DFT-r2SCAN predicts that an H interstitial defect near the Al2SiO5–GaN(0001) interface (in GaN, 0.3 Å from interface 2 on its N face (000-1) facing Al2SiO5, relaxed with 1 N bond(s) at charge +1 and 1 Si bond(s) at charge -1) (remark: one site in one model; one charge is only metastable; the same calculation in HSE06 missed its lab check) has a (+1/-1) charge transition level above the VBM of GaN of 2.46 eV.